With DFT-r2SCAN, we obtain for Cu3VSeS3 (R3m) a field gradient Vzz (Cu) of -1.75 ×10²¹ V/m², a field gradient's asymmetry (Cu) of 0.13, a quadrupole coupling size (Cu) of 9.30 MHz, a highest NQR line (Cu) of 4.66 MHz, a field gradient Vzz (V) of 0.67 ×10²¹ V/m² and a field gradient's asymmetry (V) of 0.00.
Calculations on OsSm$_{3}$O$_{7}$ (Cmcm) with DFT-r2SCAN yield a largest spin moment within a sphere without 4f moments of 1.31 μB and a best other order less best altermagnet of -3.2 meV per magnetic atom.